Calculated properties

Compound; Case; Functional; Remark; Log10 of the backward rate constant in s⁻¹ (300 °C, per site at unit coverages)
dissociation of adsorbed O3 to adsorbed O2 and O on Ir(111) with 1.9 preadsorbed acetylacetonate ligands per nm²; 1.61 nm² cell, acac: acetylacetonate; harmonic transition-state theory on rev-vdW-DF2; "this method missed its lab check on clean surfaces' barriers; an adsorbed state may be short-lived; no saddle was found on the path"; -6.0